Computed values

BaTiO3 (space group Amm2), neutral Ti vacancy, under -2.4% of biaxial strain in the (001) plane, 30-atom cell
functional: PBE
remark: doubtful
net spin magnetisation per cell: 3.969 Bohr magnetons
largest on-site spin moment: 0.468 Bohr magnetons

HgP₄ (0 1 0) surface (space group P2₁/c), 15.6 Å thick film
functional: HSE06@PBE
calculated direct band gap: 1.086 eV

NaSn₂ (space group C2/m), point defect Naᵢ⁰, 24-site supercell
functional: PBE
density of states N(E) averaged over approximately E_F ± 0.4 eV: 0.226 states/eV per atom

TiO₂ (101̄1) surface (space group P3₁21), 3.9 Å thick film
functional: LDA
VBM depth below vacuum: 7.61 eV
measured: TiO2 (phase not stated): ionisation energy = 7.3 eV